{"compound": "the reaction SiCH3* + H* → CH4* + Si* on Si-terminated TiSi(210) (axes b < c < a)", "method": "rev-vdW-DF2", "remark": "a lower path, on which other bonds change too, may exist", "C-Si bond length in the transition state (breaking bond) [Å]": 2.18, "C-H bond length in the transition state (forming bond) [Å]": 1.50, "magnitude of the TS imaginary frequency with the slab atoms held fixed [cm^-1]": 1197, "net adsorbate charge at the transition state from Bader analysis [e]": -0.33, "ZPE difference between transition state and initial state [eV]": -0.06}
{"compound": "the reaction SiF2CH3* → CH3* + SiF2* on Si-terminated C54-TiSi2(111)", "method": "rev-vdW-DF2", "C-Si bond length in the transition state (breaking bond) [Å]": 2.20, "magnitude of the TS imaginary frequency with the slab atoms held fixed [cm^-1]": 178, "net adsorbate charge at the transition state from Bader analysis [e]": -0.55, "ZPE difference between transition state and initial state [eV]": -0.02}
{"compound": "SiCl2CH2CHCH2(ads) → CH2CHCH2(ads) + SiCl2(ads) on NiSi2(111) with Si termination", "method": "rev-vdW-DF2", "C-Si bond length in the transition state (breaking bond) [Å]": 2.47, "magnitude of the TS imaginary frequency with the slab atoms held fixed [cm^-1]": 152, "net adsorbate charge at the transition state from Bader analysis [e]": -0.55, "ZPE difference between transition state and initial state [eV]": -0.04}
{"compound": "the reaction SiCl2CH3* → CH3* + SiCl2* on Co/Si-terminated CoSi(100)", "method": "rev-vdW-DF2", "C-Si bond length in the transition state (breaking bond) [Å]": 2.52, "magnitude of the TS imaginary frequency with the slab atoms held fixed [cm^-1]": 152, "net adsorbate charge at the transition state from Bader analysis [e]": -0.18, "ZPE difference between transition state and initial state [eV]": -0.03}
{"compound": "the reaction SiCl3CH2CHCH2* → CH2CHCH2* + SiCl3* on Si-terminated MnP-type RhSi(011) (axes b < a < c)", "method": "rev-vdW-DF2", "C-Si bond length in the transition state (breaking bond) [Å]": 2.52, "magnitude of the TS imaginary frequency with the slab atoms held fixed [cm^-1]": 214, "net adsorbate charge at the transition state from Bader analysis [e]": -1.07, "ZPE difference between transition state and initial state [eV]": -0.06}
{"compound": "dissociation step *SiF2CH3 → *CH3 + *SiF2 on the (110) facet of Mo", "method": "rev-vdW-DF2", "C-Si bond length in the transition state (breaking bond) [Å]": 2.33, "magnitude of the TS imaginary frequency with the slab atoms held fixed [cm^-1]": 173, "net adsorbate charge at the transition state from Bader analysis [e]": -0.69, "ZPE difference between transition state and initial state [eV]": -0.06}
{"compound": "SiFCH3(ads) → CH3(ads) + SiF(ads) on Mo3Si(110) with Si termination", "method": "rev-vdW-DF2", "C-Si bond length in the transition state (breaking bond) [Å]": 2.15, "magnitude of the TS imaginary frequency with the slab atoms held fixed [cm^-1]": 237, "net adsorbate charge at the transition state from Bader analysis [e]": -0.40, "ZPE difference between transition state and initial state [eV]": -0.04}
{"compound": "reaction cyclo[C(CH2CH3)(SiH2)CHCHCHCH]* → (EtCp)* + SiH2* on Ni/Si-terminated NiSi(010) (axes b < a < c)", "method": "rev-vdW-DF2", "C-Si bond length in the transition state (breaking bond) [Å]": 2.58, "magnitude of the TS imaginary frequency with the slab atoms held fixed [cm^-1]": 212, "net adsorbate charge at the transition state from Bader analysis [e]": -1.30, "ZPE difference between transition state and initial state [eV]": -0.07}
{"compound": "SiF2CH3(ads) → CH3(ads) + SiF2(ads) on CoSi2(111) with Si termination", "method": "rev-vdW-DF2", "C-Si bond length in the transition state (breaking bond) [Å]": 2.18, "magnitude of the TS imaginary frequency with the slab atoms held fixed [cm^-1]": 152, "net adsorbate charge at the transition state from Bader analysis [e]": -0.23, "ZPE difference between transition state and initial state [eV]": -0.02}
{"compound": "the reaction Si(CH3)(OC(CH3)(CHC(CH3)(O)))* → SiOC(CH3)(CHC(CH3)(O))* + CH3* on Co(0001)", "method": "rev-vdW-DF2", "C-Si bond length in the transition state (breaking bond) [Å]": 2.59, "magnitude of the TS imaginary frequency with the slab atoms held fixed [cm^-1]": 195, "net adsorbate charge at the transition state from Bader analysis [e]": -0.52, "ZPE difference between transition state and initial state [eV]": -0.05}
{"compound": "the reaction SiCl2(CH3)2* → SiCl2CH3* + CH3* on Ir(111)", "method": "rev-vdW-DF2", "remark": "a lower path, on which other bonds change too, may exist; further bonds break past the saddle", "C-Si bond length in the transition state (breaking bond) [Å]": 1.93, "magnitude of the TS imaginary frequency with the slab atoms held fixed [cm^-1]": 155, "net adsorbate charge at the transition state from Bader analysis [e]": 0.12, "ZPE difference between transition state and initial state [eV]": -0.08}
{"compound": "the reaction SiF2CH3* → CH3* + SiF2* on W(110)", "method": "rev-vdW-DF2", "C-Si bond length in the transition state (breaking bond) [Å]": 2.32, "magnitude of the TS imaginary frequency with the slab atoms held fixed [cm^-1]": 124, "net adsorbate charge at the transition state from Bader analysis [e]": -0.67, "ZPE difference between transition state and initial state [eV]": -0.06}
{"compound": "SiH2CH3 dissociation into CH3 and SiH2 on the Si-terminated (011) surface of PtSi (lattice axes b < a < c)", "method": "rev-vdW-DF2", "C-Si bond length in the transition state (breaking bond) [Å]": 2.08, "magnitude of the TS imaginary frequency with the slab atoms held fixed [cm^-1]": 165, "net adsorbate charge at the transition state from Bader analysis [e]": 0.20, "ZPE difference between transition state and initial state [eV]": -0.04}